First-principles data

compound  symmetry  functional  valence band effective density of states N_v at 300 K [cm⁻³]  splitting between the top valence band and the next same-spin band [eV]  energy distance to the opposite-spin VBM [eV]
manganese(IV) fluoride  I41md  r2SCAN+U  2.1e+20  0.26  0.65